Simulation summary

* MnAsSe [P2₁/c], (001) surface plane, 10.7 Å film: PET-OMat-S (machine-learned potential) γ_surf 0.7 J m-2
* AgLaO [P4/nmm], (100) surface plane, 6.0 Å film: HISS+SOC electron affinity (EA) 2.0 eV
* AlNb₂HfC₂ [P6₃/mmc]: HSE formation energy from the elements -0.8 eV/atom
* Si₈Ge₃Sn₅ [P1], Pb_Si center (site 5 of 8), 1 in 16: PET-OMat-S (machine-learned potential) substitutional energy 0.9 eV
* Rh₃InNa₄Se₈ [R3̄m]: GGA-PBEsol directional harmonic mean hole mass ⟨1/m_h*⟩⁻¹ 0.681 mₑ, polycrystalline shear modulus in the Voigt-Reuss-Hill approximation 27.30 GPa, Young's modulus E in the Hill approximation 69.88 GPa, elastic tensor component C11 118.2 GPa, elastic tensor component C12 38.32 GPa, elastic tensor component C13 31.57 GPa
* Al₁₂W [Im3̄], Sn_Al center, 1 in 24: TM D(E) averaged from about 0.4 eV below to about 0.4 eV above E_F 0.316 states/eV per atom
* ZnRh₃La₂ [P6₃/mmc]: r²SCAN volume per atom 19 Å³/atom
* Pb4SnTe5 [I4/mmm]: GGA-PBEsol elastic tensor component C13 3.99 GPa, elastic tensor component C33 127.0 GPa, elastic tensor component C44 15.23 GPa, Poisson's ratio (Voigt–Reuss–Hill average) 0.244, longitudinal acoustic velocity (polycrystalline average) 3.212 km/s, S-wave velocity of the polycrystalline material 1.868 km/s
* AlCrTiC [P6̄m2], (112̄0) surface plane, 4.4 Å film: PBEsol+DMFT calculated band gap E_g 0.0 eV
* Ga₂Ti₆N [P4/mmm]: HSE D(E) averaged from about 0.4 eV below to about 0.4 eV above E_F 0.718 states/eV per atom
* Nb3SBr7 [P3m1]: rVV10 directional harmonic mean hole mass ⟨1/m_h*⟩⁻¹ 3.598 mₑ
* Ag₅Zr [C2/m]: MACE-MPA-0 (machine-learned potential) (remark: without LO-TO splitting) highest-frequency Γ mode without LO–TO splitting 156 cm⁻¹
* MnFe2Ge [Fm-3m], (110) surface, 7.9 Å film: HSE D(E) averaged from about 0.2 eV below to about 0.2 eV above E_F 0.303 states/eV per atom, spin polarization near the Fermi level 3.21 %, max. atomic spin moment m_s 3.973 μ_B
* HfCu₂Se₂S [P2₁/m]: GGA-PBEsol (remark: doubtful: the gap is so narrow that the bands may be inverted) effective mass of electrons 0.87 mₑ
* TiSnPt2Se8 [P-1], Nb substituting for Pt, 1 in 4: PET-OMAD-S (machine-learned potential) (remark: doubtful: it includes the strain energy of another functional's geometry) substitutional energy -0.4 eV
* LiAuH2 [R-3m], (10-10) surface, 9.1 Å film: sX-LDA electron affinity (EA) 4.0 eV